Calculated properties

PET-OMat-S (machine-learned potential) gives In2N (space group I4_1/amd, #141) a volume of 18.1 Å³ per atom.
optB88-vdW gives CaRuSi2 (space group P4/mmm, #123) a volume of 16.6 Å³ per atom.